DFT results

| compound | space group | system | theory | remark | result | measured |
|---|---|---|---|---|---|---|
| ordered Hg$_{0.25}$Zn$_{0.75}$S | Pm | phosphorus substitutional on sulfur (P$_\text{S}$) (site 3 of 4), biaxially strained by +2% in the (010) plane ({11-20} in parent hexagonal indices), 1 out of 16 replaced | DFT-LDA | doubtful: it includes the strain energy of another functional's geometry | substitution energy 2.4 eV | - |
| ordered Si$_{2.5}$Ge$_{0.5}$N$_{4}$ | I$\bar{4}$ | - | DFT (PBEsol) | - | ΔH$_{f}$ -1.0 eV/atom | - |
| PbSnS$_{2}$ | R$\bar{3}$m | (10$\bar{1}$0) facet, 4.8 Å thick film | LAK | - | ionization potential (IP) 4.9 eV | - |
| ordered Si$_{0.5}$Ge$_{0.5}$ | P$\bar{6}$m2 | iron substitutional on silicon (Fe$_\text{Si}$), substituted fraction x = 1/18 | PET-OMat-S (machine-learned potential) | - | substitution energy 2.1 eV | - |
| CSi$_{7}$ | Amm2 | neutral interstitial oxygen (O$_\text{i}$), C-rich limit, 32-atom supercell | DFT (PBEsol) | - | formation energy -3.2 eV | - |
| PdSe$_{2}$ (palladium diselenide) | Pa$\bar{3}$ | (010) facet, 12.5 Å thick film | DFT (PBE) | - | average DOS within approximately ±0.2 eV of the Fermi level 0.470 states/eV per atom | - |
| ordered Sn$_{0.5}$Si$_{0.25}$Ge$_{0.25}$O$_{2}$ | C2 | - | r2SCAN meta-GGA | - | theoretical bandgap 3.3 eV | - |
| ordered Mg$_{0.75}$Zn$_{0.25}$O | Pm$\bar{3}$m | - | DFT (PBE) | - | static k value 14 | - |
| GaSe (gallium(II) selenide) | - | 2D form, at an in-plane biaxial strain of -1% | DFT (PBEsol) | - | ionization potential (IP) 6.0 eV | - |
| Pt$_{3}$S$_{2}$Se$_{4}$ | C2/m | neutral sulfur-on-platinum antisite (S$_\text{Pt}$) (site 2 of 2), 27-atom supercell, referenced to the pure elements | DFT (PBE) | doubtful: it includes the strain energy of another functional's geometry | formation energy 2.0 eV | - |
| WReO$_{6}$ | P4/mmm | - | DFT (PBE) | - | average DOS within approximately ±0.4 eV of the Fermi level 0.171 states/eV per atom | - |
| Cs2PtI6 | Fm-3m | (111) surface, 6.5 Å film | DFT (PBEsol) | - | EA 4.5 eV | - |
| CuAl2-type Ta$_{2}$Ni | I4/mcm | - | r2SCAN meta-GGA | - | average DOS within approximately ±0.4 eV of the Fermi level 0.836 states/eV per atom | - |
| WCr$_{2}$P$_{3}$ | P$\bar{6}$m2 | (11$\bar{2}$0) facet, 9.3 Å thick film | r2SCAN meta-GGA | doubtful | workfunction 4.7 eV | - |
| NaNbS2 | P63/mmc | - | DFT (PBE) | - | unit cell dimension a 3.418 Å; unit-cell parameter c 14.26 Å; calculated density 4.145 g/cm3; nearest-neighbor distance averaged over all atoms 2.588 Å; smallest interatomic separation 2.511 Å | a = 3.336, c = 14.52 Å |
| In$_{2}$GaP$_{3}$ | I$\bar{4}$m2 | (100) facet, 8.1 Å thick film | PBEsol+D3(BJ) | - | theoretical bandgap 1.1 eV | - |